First-principles data

We ran rev-vdW-DF2//r²SCAN+rVV10 on benzaldehyde adsorbed on amorphous SiO2 with 4.1 Si-CH3 per nm² (coverage 0.69 per nm², reacted: C8H9O (with CH3 from the surface, on Si)) (remark: not checked against measurements; one small patch, and a learned potential made the glass; other products may be lower) and found that its adsorption energy of the reacted state relative to the gas-phase molecule (negative if exothermic) is -1.72 eV.
We ran RPBE-D3//r²SCAN+rVV10 on Br2/Si(100)-p(2×2), clean surface with buckled dimers (coverage 0.85 per nm², reacted: split into 2 × Br (on Si), 1 Br-Br bond opened) (remark: the same calculation in r2SCAN+rVV10 missed its lab check) and found that its adsorption energy of the reacted state relative to the gas-phase molecule (negative if exothermic) is -4.45 eV.